Calculated properties

## hcp Cu (P63/mmc, hexagonal), (11-20)-plane biaxial strain: +1.2%
ADP (force field) results
energy relative to the unstrained structure: 2.042 meV per atom
mean in-plane stress (negative in compression): 2.321 GPa

## platinum palladium ruthenium silicide (Pt2Pd3RuSi3) (Pm, monoclinic), uniaxial [100] strain of -2.25%
PET-OMat-S (machine-learned potential) results
cell volume per atom: 15 Å³/atom

## AlSb (F-43m), -1.5% biaxial strain in the (001) plane
PBE0@PBE results
theoretical Eg^dir: 3.146 eV
measured: unstrained AlSb (F-43m): smallest direct gap 2.3 eV (300 K)

## sodium copper iodide (Na3CuI4) (P-43m, cubic)
HSEsol results
theoretical band gap: 3.5 eV

## WSTe (R3m, rhombohedral)
optB88-vdW results
formation enthalpy: -0.4 eV atom⁻¹

## PbGeSe3 (Cm)
DFT-LDA results
remark: without LO-TO splitting
maximum zone-center phonon frequency (no LO-TO splitting): 283 cm^-1

## Mn4GaAlO7 (P63/mmc)
DFT (r2SCAN) results
maximum spin magnetic moment on a single atom: 4.430 Bohr magnetons

## lithium palladium hydride (Li2PdH4) (I4/mmm, tetragonal)
DFT (PBEsol) results
cell volume per atom: 9 Å³/atom

## Si2CO6 (C2, monoclinic)
PBE0@PBE results
theoretical band gap: 8.7 eV

## Nb4Co7Cu intermetallic (P2/m, monoclinic), uniaxially strained by +1.5% along [001], zero transverse strain
SevenNet-0 (machine-learned potential) results
energy relative to the unstrained structure: 2.249 meV per atom
uniaxial stress (+ tensile, − compressive): 3.659 GPa

## CuV2Se4 (Fd-3m)
DFT (PBEsol) results
remark: not the ground state
total magnetic moment per atom: 0.4 Bohr magnetons per atom

## ordered Sc0.5In0.5N (R-3m, rhombohedral), (0001)-plane biaxial strain: +2.4%
DFT (PBE) results
energy relative to the unstrained structure: 17.21 meV per atom
mean in-plane stress (negative in compression): 8.888 GPa